Simulation summary

r2SCAN+rVV10 gives an isolated Ru adatom on Ta(110) under 3% biaxial compressive strain a distance to the nearest Ta atom (at the easiest hop's saddle) of 2.37 Å, a height above the clean surface's outermost atom (at the easiest hop's saddle) of 1.77 Å, a Bader charge (at the easiest hop's saddle) of -0.88 e and a magnitude of its Hirshfeld spin moment (at the easiest hop's saddle) of 0.00 μB.
r2SCAN+rVV10 predicts that a single Mo adatom on two layers of pseudomorphic Ta on Mo(110) (remark: the added element's arrangement is assumed) has a distance to the nearest Ta atom (at the easiest hop's saddle) of 2.44 Å, a height above the clean surface's outermost atom (at the easiest hop's saddle) of 1.88 Å, a Bader charge (at the easiest hop's saddle) of -0.34 e and a magnitude of its Hirshfeld spin moment (at the easiest hop's saddle) of 0.96 μB.